Calculated properties

With PBE, we obtain for the (0001) surface of α-quartz GeO2 [P3221] (7.6 Å film) an electron affinity (EA) of 5.44 eV.
With PBEsol, we obtain for the (001) surface of Au [Fm-3m] (10.4 Å film) a DOS within ~0.2 eV of EF of 0.307 states/eV per atom.
With PBEsol, we obtain for N incorporated on the O sublattice (2-fold site) in TiO2 [Pnma, no. 62] (1 out of 16) a lattice constant a of 6.035 Å, a lattice parameter b of 3.772 Å, a unit cell dimension c of 8.856 Å, an average distance from the dopant site to its 2 nearest neighbors of 1.880 Å and a ΔV_atom/V_atom of 1.507 %.
Calculations on a 2D sheet of tellurobismuthite (Bi2Te3) (number of layers: 1) with r2SCAN+D3(BJ) yield an effective mass of electrons of 0.11 mₑ.
With PBEsol, we obtain for the (111) surface of Co3Fe [Pm-3m] (4.0 Å film) a DOS within ~0.2 eV of EF of 1.361 states/eV per atom, a spin polarization near EF of -70.69 % and a max. atomic spin moment ms of 2.654 Bohr magnetons.
With PET-OMAD-S (machine-learned potential), we obtain for the Mg3Ru2(001) surface [P4132, no. 213] (3.5 Å thick film) an E_surf of 1.45 J m⁻².
Experimentally, MoS2 (P63/mmc) has an electron affinity of 4 eV. Calculations on a 2D sheet of 3R-MoS2 [R3m, no. 160] (3-layer-thick film) with PBE+D3(BJ) (remark: doubtful) yield an electron affinity (EA) of 4.32 eV.
With PBE, we obtain for Al2Pd3 [I4/mmm] a heat of formation of -0.83 eV per atom.
With PBE, we obtain for Hf4ZrC2N3 [Imm2] a DOS within ~0.2 eV of EF of 0.243 states/eV per atom.
With PBE, we obtain for a neutral C interstitial in 211 MAX phase Nb2AlC (periodic cell with 32 atoms) a DOS within ~0.4 eV of EF of 0.382 states/eV per atom.
With PBE, we obtain for a neutral missing In atom (next to 2 As and 2 P) in In6PAs4Sb [Pm, no. 6] (24-atom supercell, elemental reference states) (remark: doubtful) an E_form of 3.36 eV.
Calculations on Cd incorporated on the Mg sublattice in MgW [Cmmm, no. 65] (biaxial ε∥ = -1% on (010), doping level 1/18) with PBEsol yield an energy of substitution of 0.01 eV.
Calculations on the FeCoPt2(110) surface [Pmmm, no. 47] (4.3 Å thick film) with EAM (force field) (remark: doubtful) yield an E_surf of 2.44 J m⁻².
With SCAN, we obtain for a 2D sheet of Zr2SnPtS8 [C2/m, no. 12] (number of layers: 1) a computed Eg of 1.29 eV.
With PBEsol, we obtain for the ordered Ta0.6Nb0.4C(010) surface [Immm, no. 71] (8.9 Å thick film) a nearest-neighbor distance averaged over all atoms of 2.126 Å, a height difference between the highest and lowest nuclei in the film of 6.764 Å and a minimum distance between any two atoms of 2.036 Å.
Calculations on the RbK5Cl6(010) surface [C2/m, no. 12] (20.0 Å thick film) with HSE06@PBE yield an ionization energy of 6.87 eV.